A neutral Pt vacancy in PtPd4Se8 (R-3m) (52-atom cell, from the pure elements) was studied in SevenNet-0 (machine-learned potential), where its defect formation enthalpy ΔH_f equals -0.78 eV.